DFT results

According to PBE0-D3(BJ)//ωB97X-D3(BJ), the gas-phase dissociation TiCp(NMe2) → Ti(NMe2) + Cp (remark: not checked against measurements; a ground state's spin is unsure) has a bond dissociation energy (BDE) at 0 K of 4.26 eV.